Calculated properties

dissociative electron attachment to gas-phase HfH4 yielding H⁻ and HfH3 by r2SCAN-D4//ωB97X-D3(BJ) (remark: not checked against measurements) -> 0 K thermochemical limit for the reaction 2.59 eV
BF3 adsorbed on W(110) by RPBE//rev-vdW-DF2 (remark: the same calculation in rev-vdW-DF2 missed its lab check) -> E_ads (negative if bound) 0.07 eV, ΔEf (vs. HF(g), BH3(g), H2(g)) -3.73 eV
wurtzite GaN [P63mc], interstitial Ni, charge +2, spin 1, about C3v symmetry, nucleus: Ga with 4 N at 1.94 to 1.99 Å, 3.79 Å from the atom with the most spin, mean of 3 alike by PBEsol on HSE06 geometries (remark: the isotropic part lacks core polarization) -> ⁶⁹Ga isotropic hyperfine coupling -0.06 MHz, b(⁶⁹Ga) (axial hf term, A∥ = a + 2b) 1.02 MHz
indium-doped wurtzite AlN (16.7% of cation sites), (0001) film at +2% biaxial strain, one quasi-random Al40In8N48 cell, uniform polarization reversal through the layered hexagonal structure by DFT-LDA (remark: not checked against measurements) -> polarization reversal barrier 344.8 meV per formula unit, end-point energy difference of the switching path (final minus initial) at fixed dopant arrangement 0.1 meV per formula unit, spontaneous polarisation along c, taken as half the switched charge 122.6 μC/cm²
originally adsorbate-free NiSi(010) (space group setting Pnma, shortest cell edge b) after an uptake of 7.1 H atoms/nm², reaction 1/2 H2(g) → H(surface), 1.13 nm² cell by RPBE//r2SCAN+rVV10 (remark: not checked against measurements; a rebuilt layer, which a real surface needn't reach; the starting surface has a lower form) -> cumulative average reaction energy up to this coverage, starting from zero -0.27 eV, average reaction energy from 3.5 per nm² to this coverage -0.09 eV
gaseous SiCl3(O2CH), name: trichloro(formato)silane by B2GP-PLYP-D3(BJ)//ωB97X-D3(BJ) (remark: not checked against measurements) -> first vertical ionization energy 11.54 eV, first adiabatic ionization energy 10.70 eV, adiabatic electron affinity (EA_a) 0.72 eV, vertical detachment energy (VDE) of the anion 3.10 eV
Si-terminated tetragonal WSi2(112) with one W atom 5.1 Å below the surface replaced by Ru by rev-vdW-DF2 (remark: this method missed its lab check on pure metals) -> Ru-for-W substitution energy vs. solid ruthenium and tungsten -0.34 eV
amorphous Ta2O5 with 4.7 OH per nm², reaction O-H* + Hf(MeCp)2Me(OMe) → O-Hf(MeCp)2Me* + MeOH (Hf(MeCp)2Me(OMe) = methoxo(methyl)bis(methylcyclopentadienyl)hafnium), 1.27 nm² cell by rev-vdW-DF2//r2SCAN+rVV10 (remark: r2SCAN+rVV10 missed its lab check on barriers; one patch of a glass that a learned potential made; the adsorbed molecule has a nearly broken bond; the slab has a lower form) -> activation energy from the adsorbed state 0.69 eV
monoclinic HfO2, substitutional scandium on the hafnium site adjacent to hydrogen in an interstitial position, net spin 1 μB at charge +1 and 0 μB at charge 0 by HSE06 hybrid DFT (remark: such values missed their lab check) -> effective phonon energy ħΩ in charge state +1, along the +1/0 configuration coordinate 25 meV, relaxation energy in charge state 0, from the equilibrium geometry of charge state +1 1.27 eV, Huang–Rhys factor in charge state 0, starting from the geometry of charge state +1 38, effective phonon energy ħΩ in charge state 0, along the +1/0 configuration coordinate 29 meV, PL FWHM (0 K, electron capture, initial charge +1) 0.54 eV
PtAl2 [Fm-3m, #225], vacant aluminum site by r2SCAN + defect scattering theory (remark: not checked against measurements; spin-orbit coupling would change it; may not be converged with the cell's size) -> dρ_0/dc (c → 0) 6.64 μΩ cm per at.%
A-La2O3, substitutional manganese on the lanthanum site, in its lowest form at each charge by HSE06 hybrid DFT (remark: the supercell may bias an open shell's anisotropy; not checked against measurements) -> minimum eigenvalue of the elastic dipole tensor P(q = +2), electron chemical potential at the VBM (positive for a defect that expands the host) -3.5 eV, elastic dipole P_mid (intermediate eigenvalue, positive for outward expansion of the crystal), charge +2, EF = VBM -3.3 eV, largest principal value of the elastic dipole tensor in charge state +2 with the Fermi level at the VBM (positive for lattice expansion) 8.2 eV
amorphous In-Zn-O with In:Zn = 1:2, H atom (neighbours Zn at 1.64 Å (which has 3 O), Zn at 1.73 Å (3 O); nearest O at 2.58 and 2.68 Å) at an O vacancy holding one H (charge 0; as H on metal; the missing O was bonded to 1 In and 3 Zn; nearest metals In at 1.9 Å, Zn at 1.9 Å, In at 2.4 Å, In at 2.6 Å and Zn at 3.2 Å) by r2SCAN meta-GGA (remark: a learned potential made the glass; it may ionize in a larger cell; this form is never the stable one in HSE06) -> s-orbital spin population in the atom's PAW sphere 0.003 electrons